{"compound": "ScB2AlN4", "space_group": "P-42m, No. 111", "method": "DFT-PBEsol", "compression modulus [GPa]": 236}